- tetragonal CdSnCs$_{2}$I$_{6}$ (P4/m), same cell size and shape as Cs$_{2}$SnGeI$_{6}$: DFT-PBE mean distance to the nearest neighbour 3.239 Å, mean distance from the Cd site to its 6 nearest neighbours 3.048 Å